Computed values

Within GGA-PBEsol, half-Heusler SnPdZr (ε_biax = +1% in the (111) plane) (remark: without LO-TO splitting) is found to have a highest Γ-point phonon frequency of 200 1/cm.
HgGaBr4 (P-1) (at 4.5 GPa) was studied in HSE06+D3(BJ), where its lowest optical phonon frequency at Γ (imaginary shown as negative) equals 24.02 1/cm.
Within HSE, Pd9AlIn2 (Immm) (+1.6% biaxial strain in the (001) plane) is found to have a calculated bandgap of 0.00 eV.
Within r²SCAN, SrMnRuP2 (I-4m2) (remark: not the ground state; doubtful: it relaxed to a cell whose proportions differ from the given one's by over 8%) is found to have a bulk elastic modulus of 85 GPa.
trigonal PtSi4C4Sn (No. 156) was studied in r²SCAN (remark: without LO-TO splitting), where its highest Γ-point phonon frequency equals 916 1/cm.
tetragonal Pt2PdCoN (No. 123) was studied in r²SCAN, where its maximum atom-resolved spin moment equals 1.951 μB.
Cs4BeSb2 (R-3m) was studied in GGA-PBEsol, where its heat of formation equals -0.37 eV atom⁻¹.
Within GGA-PBEsol, tetragonal CoNb2 (No. 140) is found to have an average DOS within approximately ±0.2 eV of the Fermi level of 0.890 states/eV per atom.
Within r²SCAN, tetragonal Mo3ZrGe2 (No. 107) is found to have a V/N of 17.0 Å^3/atom.
Within rVV10, AsOF (Pna21) (remark: doubtful: it relaxed to a cell whose proportions differ from the given one's by over 8%) is found to have a V/N of 16.5 Å^3/atom.
Within PET-OMat-S (machine-learned potential), rhombohedral AuK3C4N4 (No. 161) is found to have an elastic tensor component C44 of 3.39 GPa, a polycrystalline Poisson's ratio ν (Hill average) of 0.436, a longitudinal wave velocity of the polycrystalline aggregate of 2.844 km s⁻¹, a polycrystalline shear wave velocity of 0.956 km s⁻¹ and a Debye temperature from elastic constants of 117.7 K.
Within r²SCAN, tetragonal SnIn2MgN4 (No. 121) is found to have a V/N of 14.8 Å^3/atom.